First-principles data

With GGA-PBEsol, we obtain for L21 CrMn2Al (Fm-3m) (remark: doubtful) an electronic DOS in a window of about ±0.2 eV centered on the Fermi energy of 0.667 states/eV per atom, an average Fermi velocity of 2.558 10⁵ m/s, a spin polarization around the Fermi energy of -73.23 % and a largest atomic spin magnetic moment of 0.893 Bohr magnetons.

Calculations on rock-salt YSb (Fm-3m) with optB86b-vdW yield a calculated band gap of 0.00 eV.